DFT results

- W (tungsten) [No. 229], Co dissolved: optB86b-vdW on r2SCAN geometries (remark: the same calculation in r2SCAN missed its lab check on differences between solutes) equilibrium Ea for diffusion via vacancies, from the ground-state site 4.70 eV